crystal; space group; functional; result; measured
Lu₃O₄F; R-3m; DFT-HSE06; magnetic moment 0.00 μB/atom; -
LuOCl; P4/nmm; DFT-HSE06; calculated band gap 6.52 eV; -
FeO; Fddd; r2SCAN+U; magnetic moment 0.00 μB/atom; -
Cs₂CoP₂; Cmcm; DFT-r2SCAN; "density 4.25 g/cm³; energy above competing phases 68 meV/atom; cohesive energy 3.03 eV/atom; states at Fermi level 0.15 per eV per atom"; -
MnCoNiSb; F-43m; DFT-r2SCAN; volume 13.9 Å³/atom; -
Si₂O(BO₃)₂; Cm; DFT-r2SCAN; "density 1.71 g/cm³; energy above competing phases 33 meV/atom; cohesive energy 6.55 eV/atom"; -
Ba₂PbSnO₆; Fm-3m; DFT-r2SCAN; volume 14.9 Å³/atom; -
RbTaCl₆; C2/c; r2SCAN+rVV10; formation energy -1.89 eV/atom; RbTaCl6 (phase not stated): formation enthalpy = -1363.9 kJ/mol, or -1.767 eV/atom (single crystal, 298 K)